{"compound": "HgCN2", "space_group": "P21/c", "system": "As substituting for N (3-fold site), 1 in 16", "method": "rMS-RPBEl", "remark": "doubtful: it includes the strain energy of another functional's geometry", "substitutional energy [eV]": -0.62}
{"compound": "A15 Nb3Ir", "system": "bismuth on the iridium site, site fraction 1/8", "method": "optB88-vdW", "remark": "doubtful: it includes the strain energy of another functional's geometry", "substitutional energy [eV]": 3.20}
{"compound": "chalcopyrite CdGeAs2", "space_group": "I-42d", "system": "S substituting for As, 1 in 16", "method": "rev-vdW-DF2", "substitutional energy [eV]": -0.32}
{"compound": "Ca2Pd4AlGe3", "space_group": "P-4m2", "system": "Pb substituting for Al, 1 in 4", "method": "AM05", "remark": "doubtful: it includes the strain energy of another functional's geometry", "substitutional energy [eV]": 1.19}